rutile MgF2 (P4_2/mnm, #136), interstitial Cu
functional: HSE06
remark: a lower state may be missing; this method missed its lab check on levels
emission width at 300 K (electron capture at charge +2): 0.97 eV

BN (F-43m), Be on B's site
functional: DD-RSH-CAM
remark: this method missed its lab check on levels
emission width at 300 K (electron capture at charge 0): 0.67 eV

polar orthorhombic ZrO2, substitutional Ir impurity at the Zr site
functional: DD-RSH-CAM
emission width at 300 K (electron capture at charge 0): 0.68 eV

β-Ga2O3 (C2/m, #12), substitutional Rh impurity at the Ga site, on the 4i site with 6 O neighbours at a mean 2.00 Å
functional: HSE06
emission width at 300 K (electron capture at charge +1): 0.63 eV

ceria (CeO2) (Fm-3m), Ge on Ce's site
functional: HSE06
emission width at 300 K (electron capture at charge +3): 0.78 eV

zinc-blende GaAs (F-43m), Pb on Ga's site
functional: DD-RSH-CAM
remark: a charge may not be stable; this method missed its lab check on levels
emission width at 300 K (hole capture at charge 0): 0.23 eV

ferroelectric LiTaO3 (R3c, #161), substitutional Al impurity at the Li site
functional: DD-RSH-CAM
emission width at 300 K (hole capture at charge +1): 0.67 eV

diamond-cubic Ge (Fd-3m), S on Ge's site
functional: DD-RSH-CAM
remark: an unsure finite-size correction; this method missed its lab check on levels
emission width at 300 K (hole capture at charge 0): 0.17 eV

wurtzite CdS (P63mc), Ta on Cd's site
functional: HSE06
emission width at 300 K (electron capture at charge +3): 0.36 eV

alpha-Al2O3 (R-3c, #167), substitutional Si impurity at the O site
functional: DD-RSH-CAM
emission width at 300 K (hole capture at charge +3): 0.88 eV

B1 MgO, substitutional Na impurity at the Mg site
functional: DD-RSH-CAM
remark: a lower state may be missing; this method missed its lab check on levels
emission width at 300 K (electron capture at charge 0): 0.81 eV

zincblende ZnSe, substitutional Sn impurity at the Zn site
functional: HSE06
emission width at 300 K (hole capture at charge +1): 0.39 eV

trigonal YOF, substitutional H impurity at the F site
functional: HSE06
remark: a charge may not be stable; the carriers may be the host's own
emission width at 300 K (hole capture at charge -1): 0.71 eV

InAl7N8 (Cm), Ag on Al's site, an ordered alloy, on the 2a site with 4 N neighbours at a mean 1.91 Å
functional: DD-RSH-CAM
emission width at 300 K (electron capture at charge -1): 0.52 eV

4H-SiC, substitutional Zn impurity at the Si site, on the 2b site with 4 C neighbours at a mean 1.89 Å
functional: HSE06
remark: a charge may not be stable
emission width at 300 K (electron capture at charge -1): 0.40 eV

alpha-Si3N4, interstitial Cr
functional: HSE06
remark: a lower state may be missing; this method missed its lab check on levels
emission width at 300 K (electron capture at charge +2): 0.68 eV

rutile GeO2, interstitial Cr
functional: HSE06
remark: a lower state may be missing; this method missed its lab check on levels
emission width at 300 K (hole capture at charge +2): 0.89 eV

zinc-blende InP (F-43m), interstitial Al
functional: HSE06
remark: a lower state may be missing; this method missed its lab check on levels
emission width at 300 K (hole capture at charge +2): 0.23 eV

GeSi3 (P-4m2, #115), substitutional Co impurity at the Si site, an ordered alloy, on the 1c site with 4 Si neighbours at a mean 2.36 Å
functional: HSE06
remark: this method missed its lab check on levels
emission width at 300 K (hole capture at charge -1): 0.21 eV

zincblende BP, substitutional Co impurity at the B site
functional: DD-RSH-CAM
remark: this method missed its lab check on levels
emission width at 300 K (electron capture at charge 0): 0.25 eV

YAG (Y3Al5O12) (Ia-3d), Mo on Y's site
functional: DD-RSH-CAM
emission width at 300 K (hole capture at charge 0): 0.76 eV

bixbyite In2O3, substitutional La impurity at the In site, on the 24d site with 6 O neighbours at a mean 2.19 Å
functional: DD-RSH-CAM
remark: a charge may not be stable
emission width at 300 K (electron capture at charge +1): 0.67 eV

molybdenite (MoS2) (P6_3/mmc, #194), interstitial P
functional: DD-RSH-CAM
remark: a lower state may be missing; this method missed its lab check on levels
emission width at 300 K (electron capture at charge 0): 0.17 eV

tetragonal PbTiO3, substitutional Ta impurity at the Ti site
functional: DD-RSH-CAM
remark: this method missed its lab check on levels
emission width at 300 K (hole capture at charge 0): 0.67 eV

wurtzite GaN (P6_3mc, #186), substitutional Pd impurity at the Ga site
functional: DD-RSH-CAM
emission width at 300 K (hole capture at charge -1): 0.47 eV

ZnTe (F-43m, #216), substitutional Sb impurity at the Te site
functional: HSE06
remark: not converged with the cell's size; not checked against measurements
emission width at 300 K (electron capture at charge 0): 0.25 eV

monoclinic HfO2 (P21/c), Ag on Hf's site
functional: HSE06
emission width at 300 K (hole capture at charge -3): 0.67 eV

alpha-NbO2 (I41/a), H on O's site, on the 16f site with 3 Nb neighbours at a mean 2.04 Å
functional: HSE06
remark: may be too shallow; a charge may not be stable; this method missed its lab check on levels
emission width at 300 K (hole capture at charge 0): 0.50 eV

MgAl2O4 spinel (Fd-3m), interstitial N
functional: DD-RSH-CAM
remark: a lower state may be missing; this method missed its lab check on levels
emission width at 300 K (electron capture at charge +1): 1.20 eV

Dy2O3 (Ia-3, #206), substitutional N impurity at the O site
functional: DD-RSH-CAM
remark: this method missed its lab check on levels
emission width at 300 K (hole capture at charge -1): 0.63 eV

YAl3N4 (Cm, #8), substitutional Mo impurity at the Y site, an ordered alloy
functional: HSE06
emission width at 300 K (hole capture at charge +1): 0.60 eV

C (Fd-3m), Mg on C's site
functional: DD-RSH-CAM
emission width at 300 K (hole capture at charge -2): 0.30 eV